r2SCAN+rVV10 run on Al3Cu2Ni2 [#160], (11-20) slab, t_film = 6.7 Å finished: work function φ = 4.4 eV
r2SCAN+D3(BJ) run on MgIn2 [C2/c], (001) surface, 13.7 Å film finished: work function φ = 4.0 eV
hybrid DFT (HSE06) run on MoTa [#12], (100) slab, t_film = 7.9 Å finished: work function φ = 3.8 eV
DFT (PBEsol) run on BaCaZn [#129], (101) slab, t_film = 11.1 Å finished: work function φ = 2.9 eV
DFT (PBEsol) run on Ta2IrAl3 [P63/mmc], (10-10) surface, 4.4 Å film finished: work function φ = 4.0 eV
DFT (r2SCAN) run on MgScY2 [#99], (110) slab, t_film = 9.9 Å finished: work function φ = 3.1 eV
hybrid DFT (HSE06) run on Hf2N3V [#164], (10-10) slab, t_film = 10.8 Å (remark: doubtful) finished: work function φ = 3.6 eV
HSE12 run on Hf3In4 [#127], (100) slab, t_film = 15.2 Å finished: work function φ = 3.8 eV
DFT (PBEsol) run on NiPt2 [#139], (100) slab, t_film = 8.1 Å finished: work function φ = 5.3 eV
rMS-RPBEl run on La8Al2Ge [C2/m], (100) surface, 8.8 Å film finished: work function φ = 2.5 eV
r2SCAN+rVV10 run on ZrNb2Mo2 [Cmcm], (001) surface, 7.0 Å film finished: work function φ = 4.7 eV
SCAN+rVV10 run on MgPd8 [#139], (110) slab, t_film = 11.7 Å finished: work function φ = 5.1 eV
hybrid DFT (HSE06) run on Co3Pd2Pt, (100) thin film, ~11 Å thick, indexed on the ordered crystal's axes finished: work function φ = 4.6 eV
DFT (PBEsol) run on As4BiLa5 [#166], (11-20) slab, t_film = 6.5 Å finished: work function φ = 3.4 eV
MS0 run on Ca2Mg4Zn, (0001) thin film, thickness ≈ 15 Å, indices referred to the ordered cell, Ag substituted for the outermost Mg finished: work function φ = 3.9 eV
optB86b-vdW run on Bi2PoSe2 [#160], free-standing 2D crystal, layer count 3 (remark: doubtful) finished: work function φ = 6.1 eV
DFT (PBEsol) run on CTh, (001) thin film, roughly 8 angstroms thick finished: work function φ = 2.9 eV
DFT (PBEsol) run on Ti4MoIr5 [P4/mmm], (110) surface, 8.1 Å film finished: work function φ = 4.4 eV
DFT (PBEsol) run on As2MoSc6 [#189], (10-10) slab, t_film = 6.3 Å finished: work function φ = 3.0 eV
HSE03+SOC run on TaPtZn2 [P4mm], (110) surface, 4.0 Å film finished: work function φ = 4.4 eV
DFT (PBEsol) run on CLa5S4 [#87], (110) slab, t_film = 6.4 Å finished: work function φ = 2.6 eV
hybrid DFT (HSE06) run on PtTa8 [#139], (100) slab, t_film = 4.8 Å finished: work function φ = 3.7 eV
vdW-DF-cx run on Pt7Cu4 [P-1], (010) surface, 13.8 Å film finished: work function φ = 5.2 eV
r2SCAN+D3(BJ) run on V3Mo3Si2 [R32], (10-10) surface, 7.8 Å film finished: work function φ = 4.1 eV
DFT (r2SCAN) run on NZr2 [#164], (10-10) slab, t_film = 5.6 Å finished: work function φ = 3.2 eV
hybrid DFT (HSE06) run on CoY2Zn [#225], (110) slab, t_film = 9.6 Å finished: work function φ = 3.2 eV
DFT (LDA) run on S2Se3TeZr3 [#8], free-standing 2D crystal, layer count 2 finished: work function φ = 5.4 eV
PBEsol+SOC run on BaNi3 [#166], (11-20) slab, t_film = 6.1 Å finished: work function φ = 3.1 eV
DFT (LDA) run on Ir2Rh [#139], (100) slab, t_film = 4.0 Å finished: work function φ = 4.5 eV
rev-vdW-DF2 run on B2PSb [#160], (11-20) slab, t_film = 5.2 Å (remark: doubtful) finished: work function φ = 5.5 eV
DFT (PBEsol) run on HfTiGe4 [C2/m], (110) surface, 11.8 Å film finished: work function φ = 4.4 eV
DFT (r2SCAN) run on Ca3Ga4Ni2 [#12], (010) slab, t_film = 8.6 Å finished: work function φ = 3.4 eV